With PET-MAD-S 1.6+D3(BJ) (machine-learned potential), we obtain for a sheet of InGaSTe (R3m) (2 layers) an energy of cleavage of 0.34 J/m².
Calculations on PrRu2P2 (I4/mmm) with PBEsol yield a V/N of 15.6 Å^3/atom.
With PBEsol, we obtain for Ni4CuAl5 (P4/mmm) a density of states N(E) averaged over approximately E_F ± 0.4 eV of 0.358 states/eV per atom.
With rMS-RPBEl, we obtain for a neutral lanthanum vacancy defect (9-fold site) in La8Ge5Te (I-4) (28-atom cell, from the pure elements) (remark: doubtful: it includes the strain energy of another functional's geometry) an E_form of 2.13 eV.
With HISS+SOC, we obtain for CsO3Br (R3m) a calculated min. direct gap of 6.566 eV.
With MS1, we obtain for scheelite LuNbO4 (I41/a) an average electron effective mass of 2.11 m_0.
With r2SCAN, we obtain for a neutral rhodium vacancy defect (site 1 of 3) in V3Rh5 (Amm2) (32-atom cell) a density of states N(E) averaged over approximately E_F ± 0.4 eV of 0.853 states/eV per atom, a spin polarisation in the vicinity of the Fermi level of 11.74 %, a net spin magnetisation per cell of 10.67 Bohr magnetons and a maximum site-projected spin moment of 1.273 Bohr magnetons.
Calculations on Ba2Ag4SbAs3 (C222) with PBEsol yield a density of states N(E) averaged over approximately E_F ± 0.4 eV of 0.304 states/eV per atom.
Calculations on a zinc atom occupying a gold lattice site (site 1 of 3) in Y4PtAu3 (Pmm2) (1 in 12) with r2SCAN yield a density of states N(E) averaged over approximately E_F ± 0.4 eV of 0.664 states/eV per atom.
Calculations on Ga substituting for Al in La3Al2 (P4/mbm) (25% Ga) with r2SCAN (remark: doubtful: differences from other cells or methods may come from unequal k-meshes, smearings or other settings) yield an average nearest-neighbor distance at the doped site of 2.606 Å.
Calculations on neutral selenium on the tin site (next to 4 Se and 2 Te) in Sn2Ge3Se4Te (Cm) (30-atom cell) with PBEsol yield a calculated HOMO-LUMO gap of 0.000 eV.
With r2SCAN, we obtain for a HoOH(110) slab (F-43m) (3.7 Å film) a VBM depth below vacuum of 4.83 eV.
Calculations on a HfFe4Ge2(100) slab (P42/mnm) (6.9 Å film) with HSE06 (remark: doubtful: it includes the strain energy of another functional's geometry) yield a surface formation energy of 1.47 J/m².
With HSE06, we obtain for neutral titanium on the molybdenum site in Ti5MoCu2 (I4/mmm) (32-atom cell) a density of states N(E) averaged over approximately E_F ± 0.4 eV of 0.948 states/eV per atom.
With PBEsol, we obtain for a Co2V2O7(010) slab (C2/m) (8.5 Å film) a surface formation energy of 0.49 J/m².
Calculations on the (11-20) surface of KICl2 (P63/mmc) (7.5 Å film) with HSE06 yield a calculated electronic band gap of 3.27 eV.
With PBEsol, we obtain for a Ta2VRu5(100) slab (Pbam) (10.7 Å film) a density of states N(E) averaged over approximately E_F ± 0.2 eV of 0.779 states/eV per atom.
Calculations on a vanadium atom occupying a niobium lattice site (14-fold site) in Nb6CP2 (C2/m) (1 in 18) with HSE06 (remark: doubtful: it includes the strain energy of another functional's geometry) yield an energy of substitution of 0.58 eV.
Calculations on Cs4CuAg3O4 (Fmm2) with MACE-MPA-0 (machine-learned potential) yield a Voigt–Reuss–Hill shear modulus of 7.27 GPa, a Young's modulus (Voigt–Reuss–Hill average) of 19.77 GPa, a maximum phonon frequency at Γ (simulation cell) of 566.8 1/cm, an enthalpy of mixing ΔH_mix from the I4/mmm end members CsAgO and CsCuO of -1.540 meV per atom, a VRH Poisson's ratio of 0.360 and an aggregate compressional wave velocity V_P of 2.597 km/s.
With PBEsol, we obtain for the (0001) surface of TaGe2 (P6222) (4.5 Å film) a density of states N(E) averaged over approximately E_F ± 0.2 eV of 0.583 states/eV per atom.
Calculations on Cd substituting for Zn in Zr3IrRhAuZn3 (P3) (1 in 9) with PET-OMat-S (machine-learned potential) yield an energy of substitution of 0.56 eV.
Calculations on a neutral tellurium vacancy defect (site 3 of 4) in Zr3TiTe8 (C2/m) (24-atom cell) with rVV10 yield a density of states N(E) averaged over approximately E_F ± 0.4 eV of 0.626 states/eV per atom.
With r2SCAN, we obtain for Hf substituting for Nb in Ta4NbW5 (P4/mmm) (1 in 4) an energy of substitution of 0.65 eV.
Calculations on TiTa2Ru4Al (P4/mmm) with PBEsol yield a bulk modulus B_0 of 247 GPa.
Calculations on a cadmium atom occupying a gallium lattice site in Ca3Mg2Ga (C2/m) (1 in 6) with PET-OMAD-S (machine-learned potential) yield an energy of substitution of 0.18 eV.
Calculations on a neutral iron vacancy defect in Hf4FeZn3 (P4/mmm) (32-atom cell) with PBEsol+DMFT yield a highest long-lived on-site d-electron moment in the paramagnetic (PM) phase of 0.500 Bohr magnetons and a largest instantaneous d-shell magnetic moment of 1.772 Bohr magnetons.
Calculations on Bi substituting for Zr in ZrTe5 (Cmcm) (1 in 6) with HSE06+D3(BJ) yield a calculated HOMO-LUMO gap of 0.000 eV.
With HSE06, we obtain for a lutetium atom occupying a scandium lattice site in Sc2ZnAl3 (R-3m) (1 in 8) an energy of substitution of 0.07 eV.
Calculations on neutral germanium on the silicon site (site 7 of 7) in GeSi13 (P1) (42-atom cell, Ge-rich) with r2SCAN+SOC yield an E_form of 0.03 eV.
Calculations on Tl3WO3F3 (R3) with r2SCAN yield a formation energy from the elements of -2.09 eV atom⁻¹.
Calculations on a neutral Ta vacancy in TaFePt2 (P4/mmm) (32-atom cell) with PBEsol yield a density of states N(E) averaged over approximately E_F ± 0.4 eV of 0.627 states/eV per atom, a spin polarisation in the vicinity of the Fermi level of -66.34 %, a net spin magnetisation per cell of 11.9 Bohr magnetons and a maximum site-projected spin moment of 2.243 Bohr magnetons.
Calculations on SnGe2 (Cmcm) with rVV10 yield a density of states N(E) averaged over approximately E_F ± 0.4 eV of 0.204 states/eV per atom.